Simulation summary

## Ta$_{2}$TiWCo$_{8}$ intermetallic (space group No. 115), under 8 GPa
r2SCAN results
density of states within about 0.4 eV of the Fermi level: 1.054 states/eV per atom
spin polarisation near the Fermi level: -13.57 %
largest spin moment on one atom: 1.478 μB

## CoNi12Li3 (space group P4/mmm)
r2SCAN results
density of states within about 0.4 eV of the Fermi level: 0.847 states/eV per atom
spin polarisation near the Fermi level: -64.02 %
shear modulus (Hill average): 74.43 GPa
Young's modulus (Hill average): 193.5 GPa
elastic constant C11: 214.5 GPa
elastic constant C12: 134.8 GPa